Simulation summary

haradaite (SrVSi2O7)
functional: r2SCAN+U
mean Sr Bader volume: 16.4 Å^3
mean V Bader volume: 8.1 Å^3
mean Si Bader volume: 2.7 Å^3
mean O Bader volume: 15.2 Å^3

LaRh5SbP2 (space group No. 123)
functional: r2SCAN meta-GGA
electronic density of states N(EF) with SO coupling: 0.31 per eV per atom

SrAuZn2Al (space group No. 107)
functional: r2SCAN meta-GGA
mean Sr Bader volume: 19.1 Å^3
mean Au Bader volume: 30.7 Å^3
mean Zn Bader volume: 20.1 Å^3
mean Al Bader volume: 15.2 Å^3

CaGa5 (space group Immm)
functional: r2SCAN meta-GGA
real relative permittivity (n² − k²) at 633 nm: -25
imaginary part of the relative permittivity at 633 nm: 35